First-principles data

crystal & space group & system & method & result \\
\hline
hexagonal BaCo$_2$Ga$_9$ & P6/mmm, no. 191 & neutral nitrogen interstitial defect, 24-atom cell, from the pure elements & SevenNet-l3i5 (machine-learned potential) & defect formation enthalpy ΔH$_f$ 0.2 eV \\
Mn2Fe5Co & R3m & (11-20) surface, 4.8 Å film & r2SCAN & net magnetic moment μ 3.0 μB per atom \\